[GGA-PBE] Li₃SbNi₂O₆ (C2/c, #15) (remark: doubtful): computed VBM–CBM gap = 0.5 eV
[GGA-PBE] PtNi₅ (P3̄m1, #164): computed VBM–CBM gap = 0.0 eV
[GGA-PBEsol] α-germanium nitride, [0001] axis strained by +3.6%, remaining dimensions unchanged: computed VBM–CBM gap = 2.0 eV
[r²SCAN] Y2PbTiO6 (R32): computed VBM–CBM gap = 1.5 eV
[GGA-PBE] Pb6SnSe7 (R-3) (remark: doubtful: so small a gap may close between the k-points): computed VBM–CBM gap = 0.1 eV
[HSEsol] alpha-cristobalite silica (P4₃2₁2, #96), under 5 GPa: computed VBM–CBM gap = 7.6 eV; vs measured: SiO2 (amorphous, fused silica) at ambient pressure: band gap = 9.0 eV (298 K)
[AM05] antifluorite potassium telluride, applied [001]–[110] shear of +6.75%: computed VBM–CBM gap = 2.2 eV
[LDA] ordered W₀.₅Mo₀.₅N (Pmm2, #25), under uniaxial strain of -0.75% in the [100] direction: computed VBM–CBM gap = 0.0 eV
[HSE] NaFeHf₂O₆ (Amm2, #38) (remark: not the ground state): computed VBM–CBM gap = 2.6 eV
[PBE0@PBE] Ga₅AlAs₆ (P3m1, #156): computed VBM–CBM gap = 2.0 eV
[HSEsol] Sc₂HfGeO₇ (Cmc2₁, #36), in the Sc₂TiGeO₇ lattice: computed VBM–CBM gap = 4.7 eV
[GGA-PBE] Mg₅ZnO₆ (P2/m, #10), applied [001]–[100] shear of +1.5%: computed VBM–CBM gap = 3.4 eV
[revTPSS] Ti₂N₂O (Cc, #9): computed VBM–CBM gap = 1.5 eV
[HSE06@PBE] CdAs (Pbca), +0.8% biaxial strain in the (001) plane: computed VBM–CBM gap = 0.6 eV
[PBE+D3] Zn5C2Te (P-62m), -2% biaxial strain in the (0001) plane (remark: doubtful: the gap is so narrow that the bands may be crossed or inverted): computed VBM–CBM gap = 0.1 eV
[GGA-PBE] ordered MgSn₀.₅Ge₀.₅O₃ (R3, #146): computed VBM–CBM gap = 3.0 eV
[WC] HgSnCO (R3m, #160), applied [11̄00]–[0001] shear of +5.4%: computed VBM–CBM gap = 0.0 eV
[HSE] Sc₃BN₄ (Amm2, #38): computed VBM–CBM gap = 1.6 eV
[HSE06@PBE] cubic cesium lead bromide: computed VBM–CBM gap = 2.1 eV
[GGA-PBEsol] FeNiO₂ (C2/m, #12), under uniaxial strain of -2.25% in the [010] direction: computed VBM–CBM gap = 0.0 eV
[GGA-PBEsol] InAl₃C₃ (P6̄m2, #187): computed VBM–CBM gap = 0.0 eV
[HSE] Y₂InVO₇ (Cm, #8): computed VBM–CBM gap = 4.7 eV
[LDA (VWN)] ordered Sn₀.₇₅Si₀.₂₅Se₂ (P3̄m1, #164) (remark: doubtful: the gap is so narrow that the bands may be crossed or inverted): computed VBM–CBM gap = 0.1 eV
[HSE06@PBE] ordered Hf₀.₂₅Zr₀.₇₅Se₂ (I4̄2m, #121): computed VBM–CBM gap = 1.4 eV